harmonic transition-state theory on RPBE//rev-vdW-DF2 predicts that Si3H8* → SiH3SiH2* + SiH3* on Si-terminated PtSi(011) (lattice parameters b < a < c) (remark: the reactant is unbound in this method, so this means little) has a log10(k1/s⁻¹), forward step, T = 200 °C of 3.6, a log10(k1/s⁻¹), forward step, T = 300 °C of 5.2 and a log10(k1/s⁻¹), forward step, T = 400 °C of 6.2. harmonic transition-state theory on r²SCAN+rVV10//rev-vdW-DF2 gives the decomposition step of surface-bound cyclic C(CH3)CH2CH2CH2CH2 to cyclic C(CH3)CH2CH2CH2CH plus adsorbed H on Ir(211) (remark: the same calculation in rev-vdW-DF2 missed its lab check on barriers) a log10(k1/s⁻¹), forward step, T = 200 °C of 13.0, a log10(k1/s⁻¹), forward step, T = 300 °C of 13.1, a log10(k1/s⁻¹), forward step, T = 400 °C of 13.1 and a base-10 logarithm of the per-site reverse rate constant in s⁻¹ at 300 °C and unit coverages of 2.5. harmonic transition-state theory on optB88-vdW//rev-vdW-DF2 predicts that the decomposition of CH3NH* to CH2NH* and H* on the Sc/Si-terminated (010) surface of ScSi indexed with c < a < b (remark: the same calculation in rev-vdW-DF2 missed its lab check on barriers) has a log10(k1/s⁻¹), forward step, T = 200 °C of 0.8, a log10(k1/s⁻¹), forward step, T = 300 °C of 2.9, a log10(k1/s⁻¹), forward step, T = 400 °C of 4.4 and a base-10 logarithm of the per-site reverse rate constant in s⁻¹ at 300 °C and unit coverages of 6.5. harmonic transition-state theory on optB88-vdW//rev-vdW-DF2 predicts that the reaction Al(C2H5)(acac)* → Al(acac)* + C2H5* on Al/Sc-terminated Al3Sc(111) (acac: acetylacetonate) (remark: the same calculation in rev-vdW-DF2 missed its lab check on barriers) has a log10(k1/s⁻¹), forward step, T = 200 °C of 2.0, a log10(k1/s⁻¹), forward step, T = 300 °C of 4.0, a log10(k1/s⁻¹), forward step, T = 400 °C of 5.4 and a base-10 logarithm of the per-site reverse rate constant in s⁻¹ at 300 °C and unit coverages of 7.9. harmonic transition-state theory on r²SCAN+rVV10//rev-vdW-DF2 predicts that HCOOH* dissociation to CHOH* and O* on the Ru(0001) surface with 1.9 preadsorbed EtCp ligands per nm² (slab cell with a surface area of 1.59 nm²) (remark: the same calculation in rev-vdW-DF2 missed its lab check on clean surfaces' barriers) has a log10(k1/s⁻¹), forward step, T = 200 °C of 4.8, a log10(k1/s⁻¹), forward step, T = 300 °C of 6.1 and a log10(k1/s⁻¹), forward step, T = 400 °C of 7.0. harmonic transition-state theory on r²SCAN+rVV10//rev-vdW-DF2 predicts that CoF2(ads) → CoF(ads) + F(ads) on the Co(0001) surface (remark: the same calculation in rev-vdW-DF2 missed its lab check on barriers) has a log10(k1/s⁻¹), forward step, T = 200 °C of 11.2, a log10(k1/s⁻¹), forward step, T = 300 °C of 11.6, a log10(k1/s⁻¹), forward step, T = 400 °C of 11.9 and a base-10 logarithm of the per-site reverse rate constant in s⁻¹ at 300 °C and unit coverages of 8.7. harmonic transition-state theory on optB88-vdW//rev-vdW-DF2 predicts that the reaction cyclo[CH2CH2CH2CH2CH2CH]* → cyclo[CH2CH2CH2CH2CHCH]* + H* on Si-terminated tetragonal WSi2(112) (remark: the same calculation in rev-vdW-DF2 missed its lab check on barriers) has a log10(k1/s⁻¹), forward step, T = 200 °C of -4.0, a log10(k1/s⁻¹), forward step, T = 300 °C of -1.0, a log10(k1/s⁻¹), forward step, T = 400 °C of 1.1 and a base-10 logarithm of the per-site reverse rate constant in s⁻¹ at 300 °C and unit coverages of 0.9. harmonic transition-state theory on RPBE//rev-vdW-DF2 predicts that CH* + O* → OH* + C* on the W(110) surface has a common logarithm of the rate constant of the forward reaction in s⁻¹ per site, at 200 °C and unit coverages of -10.8, a common logarithm of the rate constant of the forward reaction in s⁻¹ per site, at 300 °C and unit coverages of -6.6, a common logarithm of the rate constant of the forward reaction in s⁻¹ per site, at 400 °C and unit coverages of -3.7 and a base-10 logarithm of the per-site reverse rate constant in s⁻¹ at 300 °C and unit coverages of 7.2. harmonic transition-state theory on r²SCAN+rVV10//rev-vdW-DF2 gives OSiO(ads) → SiO(ads) + O(ads) on IrAl(110) with mixed Al/Ir termination (remark: the same calculation in rev-vdW-DF2 missed its lab check on barriers) a log10(k1/s⁻¹), forward step, T = 200 °C of -0.1, a log10(k1/s⁻¹), forward step, T = 300 °C of 2.2 and a log10(k1/s⁻¹), forward step, T = 400 °C of 3.8. harmonic transition-state theory on rev-vdW-DF2 predicts that CH3CH* → CH3* + CH* on HfSi(210) (Si-term., b < c < a) (remark: this method missed its lab check on barriers) has a log10(k1/s⁻¹), forward step, T = 200 °C of -1.7, a log10(k1/s⁻¹), forward step, T = 300 °C of 1.1, a log10(k1/s⁻¹), forward step, T = 400 °C of 3.1 and a base-10 logarithm of the per-site reverse rate constant in s⁻¹ at 300 °C and unit coverages of 5.1. harmonic transition-state theory on rev-vdW-DF2 predicts that the reaction Ni(iPr-dad)* → Ni* + iPr-dad* on Ni/Si-terminated NiSi(111) (iPr-dad: 1,4-diisopropyl-1,4-diazabutadiene) (remark: this method missed its lab check on barriers; the barrier may be too low, as DFT didn't follow the whole path; the barrier may be far too high, as the path may not begin at the reactant's lowest pose) has a log10(k1/s⁻¹), forward step, T = 200 °C of 2.0, a log10(k1/s⁻¹), forward step, T = 300 °C of 3.9 and a log10(k1/s⁻¹), forward step, T = 400 °C of 5.3. harmonic transition-state theory on optB88-vdW//rev-vdW-DF2 predicts that the reaction AlH3* + CuI* → AlH3I* + Cu* on Cu(111) (remark: the same calculation in rev-vdW-DF2 missed its lab check on barriers; close to its periodic image, so may depend on the cell's size; the barrier may be too low, as DFT didn't follow the whole path; a lower minimum lies just before the saddle; no saddle was found on the path) has a common logarithm of the rate constant of the forward reaction in s⁻¹ per site, at 200 °C and unit coverages of 9.8, a common logarithm of the rate constant of the forward reaction in s⁻¹ per site, at 300 °C and unit coverages of 10.4 and a common logarithm of the rate constant of the forward reaction in s⁻¹ per site, at 400 °C and unit coverages of 10.9. harmonic transition-state theory on r²SCAN+rVV10//rev-vdW-DF2 predicts that the reaction SiHCl3* → SiHCl2* + Cl* on Si-terminated MnP-type RhSi(011) (axes b < a < c) (remark: the same calculation in rev-vdW-DF2 missed its lab check on barriers; the path may rise further; only an estimate, as no saddle converged) has a log10(k1/s⁻¹), forward step, T = 200 °C of 10.3, a log10(k1/s⁻¹), forward step, T = 300 °C of 10.7, a log10(k1/s⁻¹), forward step, T = 400 °C of 10.9, a base-10 logarithm of the per-site reverse rate constant in s⁻¹ at 300 °C and unit coverages of -2.8 and a log10 of the reactive sticking coefficient at 300 °C of -0.8. harmonic transition-state theory on r²SCAN+rVV10//rev-vdW-DF2 predicts that dissociation of adsorbed SiCl2F2 into SiClF2* and Cl* on Si-terminated NbSi2(10-12) (remark: the same calculation in rev-vdW-DF2 missed its lab check on barriers) has a log10(k1/s⁻¹), forward step, T = 200 °C of 7.2, a log10(k1/s⁻¹), forward step, T = 300 °C of 8.1, a log10(k1/s⁻¹), forward step, T = 400 °C of 8.7, a base-10 logarithm of the per-site reverse rate constant in s⁻¹ at 300 °C and unit coverages of -0.2 and a log10 of the reactive sticking coefficient at 300 °C of -5.4. harmonic transition-state theory on rev-vdW-DF2 predicts that Al–Cp bond cleavage in adsorbed Al(CH3CH(CH2)CH3)(Cp) that leaves both Al(CH3CH(CH2)CH3) and Cp bound to Al/Ni-terminated NiAl(110) (remark: this method missed its lab check on barriers; the saddle is mainly another motion than the bond's breaking) has a log10(k1/s⁻¹), forward step, T = 200 °C of 9.2, a log10(k1/s⁻¹), forward step, T = 300 °C of 9.7, a log10(k1/s⁻¹), forward step, T = 400 °C of 10.0 and a base-10 logarithm of the per-site reverse rate constant in s⁻¹ at 300 °C and unit coverages of 9.2. harmonic transition-state theory on rev-vdW-DF2 gives H2(ads) + I(ads) → HI(ads) + H(ads) on Si-terminated Mo3Si(110) (remark: this method missed its lab check on barriers) a common logarithm of the rate constant of the forward reaction in s⁻¹ per site, at 200 °C and unit coverages of 1.1, a common logarithm of the rate constant of the forward reaction in s⁻¹ per site, at 300 °C and unit coverages of 3.2, a common logarithm of the rate constant of the forward reaction in s⁻¹ per site, at 400 °C and unit coverages of 4.8 and a base-10 logarithm of the per-site reverse rate constant in s⁻¹ at 300 °C and unit coverages of 13.1. harmonic transition-state theory on optB88-vdW//rev-vdW-DF2 predicts that the reaction SiH3SiH2SiH2* → SiH2SiH2* + SiH3* on Si-terminated NiSi2(111) (remark: the same calculation in rev-vdW-DF2 missed its lab check on barriers) has a log10(k1/s⁻¹), forward step, T = 200 °C of 2.4, a log10(k1/s⁻¹), forward step, T = 300 °C of 4.1, a log10(k1/s⁻¹), forward step, T = 400 °C of 5.3 and a base-10 logarithm of the per-site reverse rate constant in s⁻¹ at 300 °C and unit coverages of -3.0. harmonic transition-state theory on r²SCAN+rVV10//rev-vdW-DF2 gives the reaction Al(C2H5)2F* → Al(C2H5)2* + F* on Al-terminated γ-TiAl(110) (remark: the same calculation in rev-vdW-DF2 missed its lab check on barriers; the slab's lower magnetic state isn't used; a reactant or product has no intact minimum) a log10(k1/s⁻¹), forward step, T = 200 °C of 6.8, a log10(k1/s⁻¹), forward step, T = 300 °C of 7.9, a log10(k1/s⁻¹), forward step, T = 400 °C of 8.7 and a log10 of the reactive sticking coefficient at 300 °C of 0.0. harmonic transition-state theory on rev-vdW-DF2 gives the reaction Mo((CH3)3CN)2(N(CH3)2)* → Mo((CH3)3CN)(N(CH3)2)* + (CH3)3CN* on Si-terminated hexagonal MoSi2(10-11) (remark: this method missed its lab check on barriers) a log10(k1/s⁻¹), forward step, T = 200 °C of 5.5, a log10(k1/s⁻¹), forward step, T = 300 °C of 6.7, a log10(k1/s⁻¹), forward step, T = 400 °C of 7.6 and a base-10 logarithm of the per-site reverse rate constant in s⁻¹ at 300 °C and unit coverages of 2.8. harmonic transition-state theory on optB88-vdW//rev-vdW-DF2 gives MoOCl3(ads) → MoOCl2(ads) + Cl(ads) on the Mo(110) surface (remark: the same calculation in rev-vdW-DF2 missed its lab check on barriers; it probably has a faster way to split) a log10(k1/s⁻¹), forward step, T = 200 °C of 10.5, a log10(k1/s⁻¹), forward step, T = 300 °C of 10.9, a log10(k1/s⁻¹), forward step, T = 400 °C of 11.1, a base-10 logarithm of the per-site reverse rate constant in s⁻¹ at 300 °C and unit coverages of 7.3 and a log10 of the reactive sticking coefficient at 300 °C of 0.0. harmonic transition-state theory on optB88-vdW//rev-vdW-DF2 gives the reaction cyclo[CH2CHCHCHCHCH]* → C6H6* + H* on Mo/N-terminated β-Mo2N(001) (remark: the same calculation in rev-vdW-DF2 missed its lab check on barriers) a log10(k1/s⁻¹), forward step, T = 200 °C of 11.1, a log10(k1/s⁻¹), forward step, T = 300 °C of 11.5, a log10(k1/s⁻¹), forward step, T = 400 °C of 11.7 and a base-10 logarithm of the per-site reverse rate constant in s⁻¹ at 300 °C and unit coverages of 4.2. harmonic transition-state theory on RPBE//rev-vdW-DF2 gives scission of surface-bound COOH into surface-bound CO and OH on the Al/Rh termination of RhAl(110) (remark: the saddle is mainly another motion than the bond's breaking) a log10(k1/s⁻¹), forward step, T = 200 °C of 8.8, a log10(k1/s⁻¹), forward step, T = 300 °C of 9.6, a log10(k1/s⁻¹), forward step, T = 400 °C of 10.2 and a base-10 logarithm of the per-site reverse rate constant in s⁻¹ at 300 °C and unit coverages of 0.6. harmonic transition-state theory on rev-vdW-DF2 gives the reaction Co(tmeda)* → Co(CH3N(CH2)CH2CH2N(CH3)CH3)* + H* on Al/Co-terminated CoAl(110) (tmeda: tetramethylethylenediamine) (remark: this method missed its lab check on barriers; the program warned about an electronic state) a log10(k1/s⁻¹), forward step, T = 200 °C of 4.5, a log10(k1/s⁻¹), forward step, T = 300 °C of 5.9, a log10(k1/s⁻¹), forward step, T = 400 °C of 6.9 and a base-10 logarithm of the per-site reverse rate constant in s⁻¹ at 300 °C and unit coverages of 4.7. harmonic transition-state theory on rev-vdW-DF2 predicts that the elementary step Ta(CH3)3Cl2* + AlI2* → Ta(CH3)3Cl* + AlClI2* on Al-terminated Al3Ta(110) (remark: this method missed its lab check on barriers; an adsorbed state has a lower form, perhaps behind a barrier; only an estimate, as no saddle converged) has a common logarithm of the rate constant of the forward reaction in s⁻¹ per site, at 200 °C and unit coverages of 10.0, a common logarithm of the rate constant of the forward reaction in s⁻¹ per site, at 300 °C and unit coverages of 10.5 and a common logarithm of the rate constant of the forward reaction in s⁻¹ per site, at 400 °C and unit coverages of 10.9. harmonic transition-state theory on RPBE//rev-vdW-DF2 predicts that the surface reaction HI* + O* → OH* + I* on the Co/Si-terminated CoSi(100) surface has a common logarithm of the rate constant of the forward reaction in s⁻¹ per site, at 200 °C and unit coverages of 11.4, a common logarithm of the rate constant of the forward reaction in s⁻¹ per site, at 300 °C and unit coverages of 11.6, a common logarithm of the rate constant of the forward reaction in s⁻¹ per site, at 400 °C and unit coverages of 11.8 and a base-10 logarithm of the per-site reverse rate constant in s⁻¹ at 300 °C and unit coverages of 0.7. harmonic transition-state theory on rev-vdW-DF2 predicts that the reaction CHNH* → CNH* + H* on Si-terminated ZrSi2(021) (axes c < a < b) (remark: this method missed its lab check on barriers) has a log10(k1/s⁻¹), forward step, T = 200 °C of 4.0, a log10(k1/s⁻¹), forward step, T = 300 °C of 5.5, a log10(k1/s⁻¹), forward step, T = 400 °C of 6.5 and a base-10 logarithm of the per-site reverse rate constant in s⁻¹ at 300 °C and unit coverages of 7.1. harmonic transition-state theory on r²SCAN+rVV10//rev-vdW-DF2 predicts that the reaction CHOH* → HCO* + H* on Pt(111) (remark: the same calculation in rev-vdW-DF2 missed its lab check on barriers) has a log10(k1/s⁻¹), forward step, T = 200 °C of 11.4, a log10(k1/s⁻¹), forward step, T = 300 °C of 11.8, a log10(k1/s⁻¹), forward step, T = 400 °C of 12.0 and a base-10 logarithm of the per-site reverse rate constant in s⁻¹ at 300 °C and unit coverages of 8.0. harmonic transition-state theory on rev-vdW-DF2 predicts that the surface reaction TaNCl2(a) → TaNCl(a) + Cl(a) on the N termination of ε-TaN(10-11) (remark: this method missed its lab check on barriers; no saddle, as the path falls straight to the products) has a log10(k1/s⁻¹), forward step, T = 200 °C of 9.0, a log10(k1/s⁻¹), forward step, T = 300 °C of 9.6, a log10(k1/s⁻¹), forward step, T = 400 °C of 10.1 and a base-10 logarithm of the per-site reverse rate constant in s⁻¹ at 300 °C and unit coverages of 8.3. harmonic transition-state theory on r²SCAN+rVV10//rev-vdW-DF2 predicts that dissociation of adsorbed COH into CO* and H* on Al-terminated Al3Ti(110) (remark: the same calculation in rev-vdW-DF2 missed its lab check on barriers) has a log10(k1/s⁻¹), forward step, T = 200 °C of 6.8, a log10(k1/s⁻¹), forward step, T = 300 °C of 7.9, a log10(k1/s⁻¹), forward step, T = 400 °C of 8.6 and a base-10 logarithm of the per-site reverse rate constant in s⁻¹ at 300 °C and unit coverages of -0.6. harmonic transition-state theory on optB88-vdW//rev-vdW-DF2 gives the reaction TiNI2* → TiNI* + I* on N/Ti-terminated TiN(100) (remark: the same calculation in rev-vdW-DF2 missed its lab check on barriers; the saddle has no imaginary mode on a rigid slab) a log10(k1/s⁻¹), forward step, T = 200 °C of -1.2, a log10(k1/s⁻¹), forward step, T = 300 °C of 1.2, a log10(k1/s⁻¹), forward step, T = 400 °C of 2.9 and a base-10 logarithm of the per-site reverse rate constant in s⁻¹ at 300 °C and unit coverages of 9.1. harmonic transition-state theory on r²SCAN+rVV10//rev-vdW-DF2 predicts that the elementary step CH3N(CH3)CHC(CH2)O* → CH3N(CH2)CHC(CH2)O* + H* on the Ni-terminated (100) surface of δ-Ni2Si (axes b < a < c) (remark: the same calculation in rev-vdW-DF2 missed its lab check on barriers) has a log10(k1/s⁻¹), forward step, T = 200 °C of 4.0, a log10(k1/s⁻¹), forward step, T = 300 °C of 5.6, a log10(k1/s⁻¹), forward step, T = 400 °C of 6.7 and a base-10 logarithm of the per-site reverse rate constant in s⁻¹ at 300 °C and unit coverages of 7.5. harmonic transition-state theory on r²SCAN+rVV10//rev-vdW-DF2 gives decomposition of adsorbed CHCHO to adsorbed HCO and adsorbed CH on the Rh(111) surface (remark: the same calculation in rev-vdW-DF2 missed its lab check on barriers; the slab's lower magnetic state isn't used) a log10(k1/s⁻¹), forward step, T = 200 °C of 7.5, a log10(k1/s⁻¹), forward step, T = 300 °C of 8.4, a log10(k1/s⁻¹), forward step, T = 400 °C of 9.1 and a base-10 logarithm of the per-site reverse rate constant in s⁻¹ at 300 °C and unit coverages of 4.1.